Calculated properties

When BeCN2 [P-3c1] is calculated with r²SCAN, with faces that a learned potential relaxed and DFT didn't, the energy of formation of a 5 nm nanocrystal based on surface slabs optimised with an ML potential instead of DFT is -0.511 eV per atom. When the (11$\bar{2}$0) surface plane of indium fluoride [R$\bar{3}$c, rhombohedral] is calculated with DFT (r2SCAN), the surface formation energy is 0.85 J m⁻². We ran hybrid DFT (HSE06) on beryllium arsenide [I$\bar{4}$2d, tetragonal] and found that its heat of formation is -0.17 eV per atom. We ran DFT (r2SCAN) on the lithium protactinium oxide LiPa$_3$O$_8$ [Pm$\bar{3}$m, cubic] and found that its self-trapping energy for holes is 0.16 eV and its single-particle level of the hole polaron measured from the VBM is 0.68 eV.